DFT results

* gas-phase reaction [InCl2(OH)]2 → 2 InCl2(OH): a collision-limit estimate on ωB97M-V//PBE0-D3(BJ) (remark: not checked against measurements) upper bound on log10(k∞/s⁻¹) at 200 °C -4.4, upper bound on log10(k∞/s⁻¹) at 300 °C -0.1, upper bound on log10(k∞/s⁻¹) at 400 °C 3.0
* gas-phase reaction Sn(NHtBu)4 → Sn(NHtBu)3 + NHtBu: a collision-limit estimate on PBE0-D3(BJ) (remark: not checked against measurements) upper bound on log10(k∞/s⁻¹) at 200 °C -7.2, upper bound on log10(k∞/s⁻¹) at 300 °C -2.3, upper bound on log10(k∞/s⁻¹) at 400 °C 1.2
* gas-phase reaction TePhCl → TeCl + Ph: a collision-limit estimate on ωB97M(2)//PBE0-D3(BJ) (remark: not checked against measurements; spin-orbit coupling is treated only roughly) upper bound on log10(k∞/s⁻¹) at 200 °C -12.0, upper bound on log10(k∞/s⁻¹) at 300 °C -6.8, upper bound on log10(k∞/s⁻¹) at 400 °C -3.1
* gas-phase reaction CH2I2 → CHI2 + H: a collision-limit estimate on ωB97M(2)//PBE0-D3(BJ) (remark: not checked against measurements) upper bound on log10(k∞/s⁻¹) at 200 °C -27.5, upper bound on log10(k∞/s⁻¹) at 300 °C -19.7, upper bound on log10(k∞/s⁻¹) at 400 °C -14.2
* gas-phase reaction CoCl2(PMe3) → CoCl2 + PMe3: a collision-limit estimate on r²SCAN-D4//PBE0-D3(BJ) (remark: not checked against measurements; a ground state's spin is unsure) upper bound on log10(k∞/s⁻¹) at 200 °C 1.6, upper bound on log10(k∞/s⁻¹) at 300 °C 4.2, upper bound on log10(k∞/s⁻¹) at 400 °C 6.1
* the gas-phase reaction AlH2(SiMe3) → AlH2 + SiMe3: a collision-limit estimate on r²SCAN-D4//PBE0-D3(BJ) (remark: not checked against measurements) upper bound on log10(k∞/s⁻¹) at 200 °C -11.3, upper bound on log10(k∞/s⁻¹) at 300 °C -6.3, upper bound on log10(k∞/s⁻¹) at 400 °C -2.8
* gas-phase reaction Mo(O)Me4 → Mo(O)Me3 + Me: a collision-limit estimate on r²SCAN-D4//PBE0-D3(BJ) (remark: not checked against measurements) upper bound on log10(k∞/s⁻¹) at 200 °C 5.1, upper bound on log10(k∞/s⁻¹) at 300 °C 7.5, upper bound on log10(k∞/s⁻¹) at 400 °C 9.3
* gas-phase reaction CuMe → Cu + Me: a collision-limit estimate on ωB97M-V//PBE0-D3(BJ) (remark: not checked against measurements) upper bound on log10(k∞/s⁻¹) at 200 °C -10.7, upper bound on log10(k∞/s⁻¹) at 300 °C -6.1, upper bound on log10(k∞/s⁻¹) at 400 °C -2.8
* gas-phase reaction [Ga(SH)3]2 → 2 Ga(SH)3: a collision-limit estimate on ωB97M-V//PBE0-D3(BJ) (remark: not checked against measurements) upper bound on log10(k∞/s⁻¹) at 200 °C 8.8, upper bound on log10(k∞/s⁻¹) at 300 °C 10.5, upper bound on log10(k∞/s⁻¹) at 400 °C 11.8
* gas-phase reaction NbCl5(NHMe2) → NbCl5 + HNMe2: a collision-limit estimate on PBE0-D3(BJ) (remark: not checked against measurements) upper bound on log10(k∞/s⁻¹) at 200 °C 6.4, upper bound on log10(k∞/s⁻¹) at 300 °C 8.5, upper bound on log10(k∞/s⁻¹) at 400 °C 10.0
* the gas-phase reaction In(NMe2) → In + NMe2: a collision-limit estimate on CCSD(T)//PBE0-D3(BJ) (remark: not checked against measurements; spin-orbit coupling is treated only roughly) upper bound on log10(k∞/s⁻¹) at 200 °C -10.5, upper bound on log10(k∞/s⁻¹) at 300 °C -5.8, upper bound on log10(k∞/s⁻¹) at 400 °C -2.6
* gas-phase reaction Zr(SiH3)(OMe)3 → Zr(SiH3)(OMe)2 + OMe: a collision-limit estimate on r²SCAN-D4//PBE0-D3(BJ) (remark: not checked against measurements) upper bound on log10(k∞/s⁻¹) at 200 °C -33.5, upper bound on log10(k∞/s⁻¹) at 300 °C -24.3, upper bound on log10(k∞/s⁻¹) at 400 °C -17.8
* gas-phase reaction Sn(NEtMe)2 → Sn(NEtMe) + NEtMe: a collision-limit estimate on ωB97M-V//PBE0-D3(BJ) (remark: not checked against measurements) upper bound on log10(k∞/s⁻¹) at 200 °C -6.7, upper bound on log10(k∞/s⁻¹) at 300 °C -1.9, upper bound on log10(k∞/s⁻¹) at 400 °C 1.4
* gas-phase reaction Se(iBu)2 → Se(iBu) + iBu: a collision-limit estimate on PBE0-D3(BJ) (remark: not checked against measurements) upper bound on log10(k∞/s⁻¹) at 200 °C -8.6, upper bound on log10(k∞/s⁻¹) at 300 °C -3.5, upper bound on log10(k∞/s⁻¹) at 400 °C 0.2
* the gas-phase reaction YCl2(OSiMe3) → YCl2 + OSiMe3: a collision-limit estimate on r²SCAN-D4//PBE0-D3(BJ) (remark: not checked against measurements) upper bound on log10(k∞/s⁻¹) at 200 °C -41.4, upper bound on log10(k∞/s⁻¹) at 300 °C -30.9, upper bound on log10(k∞/s⁻¹) at 400 °C -23.5
* gas-phase reaction Bi(NMe2)2 → Bi(NMe2) + NMe2: a collision-limit estimate on ωB97M-V//PBE0-D3(BJ) (remark: not checked against measurements; a ground state's spin is unsure) upper bound on log10(k∞/s⁻¹) at 200 °C 4.9, upper bound on log10(k∞/s⁻¹) at 300 °C 7.5, upper bound on log10(k∞/s⁻¹) at 400 °C 9.2